Calculations on Pd₁₄ScZn (P4/mmm, no. 123) with PBEsol yield a bulk modulus of 189 GPa.
Calculations on In₃Mg₄Pt₄Zn (P4̄3m, no. 215) with PBEsol yield a bulk modulus of 91 GPa.
Calculations on HfO₆Pt₂ (P3̄1m, no. 162) with PBEsol yield a bulk modulus of 225 GPa.
Calculations on Au5Cu3 (P4/mmm) with EAM (force field) yield a bulk modulus of 140 GPa.
With rVV10, we obtain for Nb₂Se₆Ti (C2/m, no. 12) a bulk modulus of 42 GPa.
With PBEsol, we obtain for AsGa₄In₄N₇ (Pm, no. 6) a bulk modulus of 131 GPa.
With PBEsol, we obtain for YCo2Ge2 (P4/nmm) a bulk modulus of 149 GPa.
Calculations on Cd₂HgS₅Zn₂ (Cm, no. 8) with PBEsol yield a bulk modulus of 67 GPa.